DFT results

We ran DFT-PBE on TiPtAl2 (#225) (under uniaxial strain of +0.5% in the [110] direction) and found that its volume per atom is 15.2 A^3/atom.
We ran DFT-PBE on Hf2ZrC2N (#156) ((0001) plane strained biaxially by +2.4%, remaining dimensions unchanged) and found that its average nearest-neighbor distance is 2.332 Å, its distance from carbon to the closest atom in its first coordination shell is 2.307 Å and its maximum distance from C to its first-shell neighbors is 2.378 Å.